Computed values

With r²SCAN+rVV10, we obtain for PbSbF₇ in P1̄ a volume of 13.5 Å³ per atom.
Calculations on CaLiP in Pnma with r²SCANh yield a formation energy of -1.12 eV per atom.